First-principles data

PET-OMat-S (machine-learned potential) predicts that the neutral Ba vacancy (VBa) (9-fold site) in Ba<sub>3</sub>Ru<sub>2</sub>O<sub>7</sub> [I4/mmm] (24-atom supercell, referenced to the pure elements) has a formation energy of 4.9 eV.

r2SCAN gives Ba3SnCl2 [Immm] a calculated energy gap of 0.0 eV.

r²SCAN+D3(BJ) gives a (100)-oriented surface of MgHg<sub>2</sub>Se<sub>3</sub> [Imm2] (film thickness 10.8 Å) a CBM depth below vacuum of 4.5 eV.

r2SCAN gives Ga6Al2N7P [P3m1] a ΔE<sub>f</sub> of -0.7 eV atom⁻¹.

SOGGA gives a (010)-oriented surface of Mn<sub>2</sub>Fe<sub>2</sub>Co [Fmmm] (film thickness 7.9 Å) (remark: doubtful: it includes the strain energy of another functional's geometry) a surface energy σ of 3.0 J m-2.

r2SCAN predicts that a neutral Rh vacancy (site 1 of 3) in Y4Rh3Pd [P4/mmm] (32-atom cell) has a mean radial shift ⟨Δr⟩ of the defect's first neighbours (negative if inward) of -0.004 Å and a max. displacement of host atoms of 0.014 Å.

r²SCAN+SOC gives TiNi4Cu [F-43m] a density of states N(E) averaged over approximately E<sub>F</sub> ± 0.4 eV of 0.692 states/eV per atom.

r²SCAN+D3(BJ) predicts that a sheet of HRhS2 [Pmn21] (2 layers) has an ionization energy of 5.6 eV.